Calculated properties

r²SCAN+D3(BJ)-ATM run on A15 AuNb₃ finished: DOS within ~0.4 eV of EF = 1.146 states/eV per atom
DFT-PBEsol run on Cu₂MgPd₃(101̄0) surface (#164), 3.7 Å slab (remark: doubtful: the k-mesh, or the interpolation on it, may be too coarse) finished: work function Φ = 4.8 eV
DFT-HSE06 run on LiSe₈Sn₇ (#139), pair in the far arrangement (remark: doubtful: it includes the strain energy of another functional's geometry) finished: pair association energy (negative favors association) = 0.089 eV
DFT-HSE06 run on GeMoZr(001) surface (#62), 8.3 Å slab (remark: doubtful: it includes the strain energy of another functional's geometry) finished: specific surface energy = 2.4 J m-2